Calculated properties

gas-phase dissociative electron attachment e⁻ + Nb(NtBu)F → NbF⁻ + NtBu by CCSD(T)//ωB97X-D3(BJ) (remark: not checked against measurements; some of this molecule's thresholds have a large triples correction; a ground state's spin is unsure) => thermodynamic threshold (T = 0 K) 4.60 eV
the gas-phase ion-pair formation e⁻ + SiMe3(OAc) → SiMe3⁺ + OAc⁻ + e⁻ by CCSD(T)//ωB97X-D3(BJ) (remark: not checked against measurements) => thermodynamic threshold (T = 0 K) 8.36 eV
gas-phase dissociative electron attachment e⁻ + Sn(allyl)Me3 → Sn(allyl)Me2 + CH3⁻ by CCSD(T)//ωB97X-D3(BJ) (remark: not checked against measurements) => thermodynamic threshold (T = 0 K) 2.91 eV
gas-phase ion-pair formation e⁻ + MgCp(vinyl) → MgCp⁺ + C2H3⁻ + e⁻ by ωB97M-V//ωB97X-D3(BJ) (remark: not checked against measurements) => thermodynamic threshold (T = 0 K) 8.93 eV
the gas-phase dissociative ionization e⁻ + YCp2H → YCp2 + H⁺ + 2 e⁻ by PBE0-D3(BJ)//ωB97X-D3(BJ) (remark: not checked against measurements) => thermodynamic threshold (T = 0 K) 16.68 eV
gas-phase ion-pair formation e⁻ + VH(vinyl)3 → V(vinyl)3⁺ (rearranged) + H⁻ + e⁻ by r2SCAN-D4//ωB97X-D3(BJ) (remark: not checked against measurements) => thermodynamic threshold (T = 0 K) 7.72 eV
gas-phase dissociative ionization e⁻ + Y(OH)(OiPr)2 → Y(OiPr)2⁺ + OH + 2 e⁻ by r2SCAN-D4//ωB97X-D3(BJ) (remark: not checked against measurements) => thermodynamic threshold (T = 0 K) 10.37 eV
gas-phase dissociative ionization e⁻ + LaCl3(PMe3) → LaCl3 + PMe3⁺ + 2 e⁻ by ωB97M-V//ωB97X-D3(BJ) (remark: not checked against measurements) => thermodynamic threshold (T = 0 K) 9.02 eV
the gas-phase dissociative electron attachment e⁻ + GaMe2(nBu) → GaMe(nBu)⁻ + CH3 by CCSD(T)//ωB97X-D3(BJ) (remark: not checked against measurements) => thermodynamic threshold (T = 0 K) 2.14 eV
gas-phase dissociative ionization e⁻ + Ru(CO)4(py) → Ru(CO)3(py)⁺ + CO + 2 e⁻, py: pyridine by PBE0-D3(BJ)//ωB97X-D3(BJ) (remark: not checked against measurements) => thermodynamic threshold (T = 0 K) 7.68 eV
dissociative electron capture by gaseous HfCl4(AsH3) to give HfCl3(AsH3)⁻ and atomic chlorine by CCSD(T)//ωB97X-D3(BJ) (remark: not checked against measurements; a ground state's spin is unsure) => thermodynamic threshold (T = 0 K) 3.96 eV
gas-phase ion-pair formation e⁻ + BMe2(NiPr2) → BMe2⁻ + NiPr2⁺ (rearranged) + e⁻ by PBE0-D3(BJ)//ωB97X-D3(BJ) (remark: not checked against measurements) => thermodynamic threshold (T = 0 K) 9.66 eV
gas-phase dissociative ionization e⁻ + Hf(NMe2)3(SMe) → Hf(NMe2)2(SMe)⁺ + NMe2 + 2 e⁻ by ωB97M-V//ωB97X-D3(BJ) (remark: not checked against measurements) => thermodynamic threshold (T = 0 K) 9.81 eV
gas-phase dissociative ionization e⁻ + LaCl2(OtBu) → LaCl(OtBu) + Cl⁺ + 2 e⁻ by ωB97M-V//ωB97X-D3(BJ) (remark: not checked against measurements) => thermodynamic threshold (T = 0 K) 18.38 eV
gas-phase dissociative ionization e⁻ + Mg(OH)(OtBu) → Mg(OH) + OtBu⁺ (rearranged) + 2 e⁻ by CCSD(T)//ωB97X-D3(BJ) (remark: not checked against measurements) => thermodynamic threshold (T = 0 K) 10.21 eV
gas-phase dissociative ionization e⁻ + Co(acac)(CO) → Co(CO) + acac⁺ (rearranged) + 2 e⁻, acac: acetylacetonato by r2SCAN-D4//ωB97X-D3(BJ) (remark: not checked against measurements) => thermodynamic threshold (T = 0 K) 13.02 eV
gas-phase dissociative ionization e⁻ + As(NEtMe)2(OH) → As(NEtMe)2 + OH⁺ + 2 e⁻ by PBE0-D3(BJ)//ωB97X-D3(BJ) (remark: not checked against measurements) => thermodynamic threshold (T = 0 K) 16.48 eV
gas-phase dissociative ionization e⁻ + NbF5(PMe3) → NbF5 + PMe3⁺ + 2 e⁻ by r2SCAN-D4//ωB97X-D3(BJ) (remark: not checked against measurements) => thermodynamic threshold (T = 0 K) 8.66 eV
gas-phase dissociative electron attachment e⁻ + Fe(CO)3(thf) → Fe(CO)2(thf)⁻ + CO, thf: tetrahydrofuran by ωB97M-V//ωB97X-D3(BJ) (remark: not checked against measurements; a ground state's spin is unsure; spin-contaminated) => thermodynamic threshold (T = 0 K) 1.12 eV
the gas-phase dissociative ionization e⁻ + Cr(CO)4(NMe3) → Cr(CO)4⁺ + NMe3 + 2 e⁻ by ωB97M-V//ωB97X-D3(BJ) (remark: not checked against measurements; far from the other functionals; a ground state's spin is unsure) => thermodynamic threshold (T = 0 K) 7.67 eV
gas-phase dissociative electron attachment e⁻ + SeMe(OSiMe3) → SeMe⁻ + OSiMe3 by r2SCAN-D4//ωB97X-D3(BJ) (remark: not checked against measurements) => thermodynamic threshold (T = 0 K) 0.96 eV
the gas-phase dissociative ionization e⁻ + Nb(iPr)Cl4 → Nb(iPr)Cl3⁺ + Cl + 2 e⁻ by ωB97M-V//ωB97X-D3(BJ) (remark: not checked against measurements) => thermodynamic threshold (T = 0 K) 10.25 eV
gas-phase dissociative electron attachment e⁻ + ZrCl3(NMe2) → ZrCl2(NMe2)⁻ + Cl by CCSD(T)//ωB97X-D3(BJ) (remark: not checked against measurements) => thermodynamic threshold (T = 0 K) 4.09 eV
gas-phase dissociative ionization e⁻ + ZrCl2(NMe2)2 → ZrCl2(NMe2) + NMe2⁺ (rearranged) + 2 e⁻ by B2GP-PLYP-D3(BJ)//ωB97X-D3(BJ) (remark: not checked against measurements) => thermodynamic threshold (T = 0 K) 9.66 eV